compound, system, theory, remark, shortest bond length Zn-O [Å], longest bond length Zn-O [Å], bond length Zn-Cl (to the adsorbate) [Å]
"hydroxylated wurtzite ZnO(0001), with 5.6 bridging OH per nm²", "surface Zn atom (bonded to 4 O, and to Cl of the adsorbate; 1.1 Å below the adsorbate-free surface's top heavy atom) beside intact adsorbed HfCl4, coverage 0.92 per nm²", r²SCAN+rVV10, the slab has an unscreened polarization field; a bond of the surface opens, 1.96, 2.20, 2.63